formula	space group	functional	lowest zone-center optical phonon frequency (negative if imaginary) [cm-1]
RuNiSi4	C2/m	MACE-MPA-0 (machine-learned potential)	81.91
ordered InTe0.5Se0.5	P4/mmm	SevenNet-0 (machine-learned potential)	-38.68
Cd3SSeTe	Imm2	Stillinger-Weber (force field)	74.23
ordered AlP0.75As0.25	R3m	PET-MAD-S 1.6 (machine-learned potential)	71.10